First-principles data

When Pt2AuAg in C2/m (+3.38% shear strain between [100] and [010]) is calculated with PBEsol, the average nearest-neighbor distance is 2.776 angstrom, the smallest first-neighbour distance of gold is 2.777 angstrom and the maximum first-shell Au–neighbour separation r_max is 2.875 angstrom. We ran PBEsol on a sheet of HfTaSSe3 (-0.8% biaxial strain in its plane) and found that its average nearest-neighbor distance is 2.530 angstrom, its z_max − z_min of the atomic positions is 3.287 angstrom, its smallest first-neighbour distance of sulfur is 2.455 angstrom and its maximum first-shell S–neighbour separation r_max is 2.501 angstrom. When PtNiGeSi in Pmn21 (+1.5% shear strain between [100] and [010]) is calculated with PBEsol, the average nearest-neighbor distance is 2.363 angstrom, the smallest first-neighbour distance of silicon is 2.330 angstrom and the maximum first-shell Si–neighbour separation r_max is 2.856 angstrom. When an ultrathin sheet of ZrSnS₂Se₂ (-1% biaxial strain in its plane) is calculated with PBE, the average nearest-neighbor distance is 2.625 angstrom, the z_max − z_min of the atomic positions is 3.265 angstrom, the smallest first-neighbour distance of zirconium is 2.566 angstrom and the maximum first-shell Zr–neighbour separation r_max is 2.765 angstrom. When lunar caustic in R-3c, #167 (on the lattice of NaNO3) is calculated with r²SCAN, the average nearest-neighbor distance is 1.483 angstrom and the mean bond length between the Ag site and its 6 nearest neighbours is 2.363 angstrom. We ran LDA on LaLuO3 in P3m1 (on the lattice of LaScO3) and found that its average nearest-neighbor distance is 2.218 angstrom and its mean bond length between the Lu site and its 4 nearest neighbours is 2.131 angstrom. When ScGaAl₂O₆ in Cm, #8 (on the lattice of GdGaAl2O6) is calculated with PBEsol, the average nearest-neighbor distance is 1.861 angstrom and the mean bond length between the Sc site and its 6 nearest neighbours is 2.153 angstrom. When ordered Ga₀.₅Al₀.₅Sb in P-4m2, #115 (+3% uniaxial strain along [110], other dimensions held) is calculated with PBE, the average nearest-neighbor distance is 2.720 angstrom, the smallest first-neighbour distance of gallium is 2.721 angstrom and the maximum first-shell Ga–neighbour separation r_max is 2.721 angstrom. We ran rev-vdW-DF2 on WMo3Se2Te6 in P-6m2 (+1.12% shear strain between [11-20] and [1-100]) and found that its average nearest-neighbor distance is 2.670 angstrom, its smallest first-neighbour distance of selenium is 2.566 angstrom and its maximum first-shell Se–neighbour separation r_max is 2.575 angstrom. When Ga₂NAs in P-4m2, #115 (+3.38% shear strain between [100] and [001]) is calculated with PBEsol, the average nearest-neighbor distance is 2.127 angstrom, the smallest first-neighbour distance of arsenic is 2.353 angstrom and the maximum first-shell As–neighbour separation r_max is 2.385 angstrom. We ran PBE on dihafnium sulfide in P6₃/mmc, #194 (+1% biaxial strain in the (11-20) plane, other dimensions held) and found that its average nearest-neighbor distance is 2.653 angstrom, its smallest first-neighbour distance of hafnium is 2.653 angstrom and its maximum first-shell Hf–neighbour separation r_max is 2.657 angstrom. We ran PBEsol on Ga₃Al₂P₃Sb₂ in R3m, #160 (on the lattice of Ga3Al2As3Sb2) and found that its average nearest-neighbor distance is 2.467 angstrom and its mean bond length between the P site and its 4 nearest neighbours is 2.478 angstrom. When PtSn₂ in Fm-3m, #225 (on the lattice of PtGa2) is calculated with PBE, the average nearest-neighbor distance is 2.602 angstrom and the mean bond length between the Sn site and its 4 nearest neighbours is 2.602 angstrom. We ran rev-vdW-DF2 on B₂NAs in P3m1, #156 (on the lattice of B2NP) and found that its average nearest-neighbor distance is 1.815 angstrom and its average distance from the As site to its first coordination shell is 2.060 angstrom. When Ba2CaSnH8 in P4mm (on the lattice of Ba2PbSnH8) is calculated with PBE+D3(BJ), the average nearest-neighbor distance is 2.260 angstrom and the mean bond length between the Ca site and its 5 nearest neighbours is 2.228 angstrom. We ran PBEsol on TiCoNiSi₆ in P3m1, #156 (+4.5% shear strain between [0001] and [11-20]) and found that its average nearest-neighbor distance is 2.302 angstrom, its smallest first-neighbour distance of silicon is 2.250 angstrom and its maximum first-shell Si–neighbour separation r_max is 2.902 angstrom.